| Crystal | Symmetry | Functional | E_f [eV/atom] |
|---|---|---|---|
| Ga5N2P3 | Imm2 | DFT-PBEsol | -0.32 |